DFT results

Q: What does PBEsol give for Si: silicon with 1 O and 2 H added, and 1 Si removed, structure fec2b9?
A: The energy relative to the starting structure is -1.26 eV.

Task: estimate the PBEsol result for HfO2: monoclinic HfO2 with 1 Ti added, and 1 Hf and 1 O removed, structure fd3c45.
Answer: energy relative to the starting structure -0.35 eV

Task: estimate the PBEsol result for AlN: AlN with 5 N added, in charge state +2, structure 09e522.
Answer: energy relative to the starting structure -0.39 eV